[r2SCAN] Dy10TiSi9O34 (Cm): formation energy = -3.48 eV/atom
[r2SCAN] Hf2InN (P6_3/mmc): magnetic moment = 0.00 μ_B/atom